DFT results

We ran GGA-PBEsol on I on the Se site (ISe) (3-fold site) in a sheet of ordered BiSbSe1.5Te1.5 (site fraction 1/6) (remark: doubtful) and found that its E_vac − EF is 4.3 eV. We ran GGA-PBEsol on Ga on the Al site (GaAl) in Al2La3Mg (P4/mmm) (site fraction 1/8) and found that its substitution energy is -0.4 eV. We ran r²SCAN on a neutral P antisite on the Co site (PCo) in Co2SrGeP (I4mm) (25-atom cell, μi = μi(pure element)) and found that its formation enthalpy is 1.9 eV. When Ga3Co2Mn (P4/mmm) is calculated with r²SCAN, the magnetic moment is 0.4 μB/atom. When NiCO5 (P1) is calculated with rVV10 (remark: doubtful: the run may have ended in a false, metastable or unconverged electronic or spin state), the magnetic moment is 0.3 μB/atom. When HfNb2Ir9 (P-3m1) is calculated with AM05, the atomic volume is 15 Å^3/atom. When V2Ru3 (I4/mmm) is calculated with r²SCAN, the density of states within about 0.4 eV of the Fermi energy is 0.796 states/eV per atom. We ran r²SCAN on a neutral Al-site vacancy (VAl) (site 4 of 4) in ordered Sc0.5Al0.5N (Pm) (32-atom cell, μi = μi(pure element)) and found that its formation enthalpy is 8.5 eV. When a neutral Au-site vacancy (VAu) (site 1 of 2) in AuI (C2/m) (iodine-rich, 32 atoms/cell) is calculated with rVV10, the formation enthalpy is -0.4 eV. We ran HSEsol on Cu2AgCa2(010) surface (C2/c) (thickness t = 11.1 Å) and found that its calculated band-gap energy is 0.0 eV. We ran GGA-PBEsol on Se on the Sb site (SeSb) in AgK2Sb (Cmcm) (dopant: Se, 8.33%) and found that its calculated largest Eg near the Fermi energy is 1.136 eV and its calculated E_LUMO − E_HOMO is 0.000 eV. We ran PET-OMat-S (machine-learned potential) on FeScSi(100) surface (P4/nmm) (thickness t = 9.7 Å) and found that its surface formation energy is 1.9 J/m^2.